1. Cl adsorbed on clean Si(100)-p(2×2) with tilted dimers, 8.5 atoms/nm², removal of one surface atom as SiCl2(g), 1.18 nm² cell: HSE06//r2SCAN+rVV10 (remark: not checked against measurements; a rebuilt layer, which a real surface needn't reach; an upper bound) energy cost of removal at the easiest site found, with any ligands abstracted from the surface 1.31 eV